Calculated properties

formula & space group & system & functional & remark & result \\
\hline
Cu$_{2}$MgO$_{4}$Ti & No. 12 & - & DFT-PBE & doubtful & directionally averaged hole effective mass (harmonic mean) 1.177 m₀ \\
CaTaSbO6 & F-43m & - & LDA+U & doubtful & directionally averaged hole effective mass (harmonic mean) 1.374 m₀ \\
GaAlP2 & R3m & at 1.5 GPa & revPBE+D3(BJ) & - & directionally averaged hole effective mass (harmonic mean) 0.282 m₀ \\
CdHg$_{2}$Te$_{6}$Zn$_{3}$ & No. 8 & - & DFT-PBEsol & doubtful: the gap is so narrow that the bands may be inverted & directionally averaged hole effective mass (harmonic mean) 0.078 m₀ \\
Ge$_{2}$N$_{4}$Si & No. 6 & uniaxial strain ε = +2% along [010] & DFT (LDA) & doubtful & directionally averaged hole effective mass (harmonic mean) 1.214 m₀; strain energy 5.754 meV atom⁻¹ \\
Al$_{2}$HfO$_{6}$Sr & No. 121 & - & DFT-PBE & - & directionally averaged hole effective mass (harmonic mean) 0.994 m₀ \\
AsCd$_{2}$O$_{7}$V & No. 12 & ordered, space group C2/m, 100% unlike pairs & DFT-PBE & - & directionally averaged hole effective mass (harmonic mean) 1.868 m₀ \\
ordered Na$_{0.5}$K$_{0.5}$NbO$_{3}$ & No. 146 & - & DFT-PBE & doubtful & directionally averaged hole effective mass (harmonic mean) 1.878 m₀ \\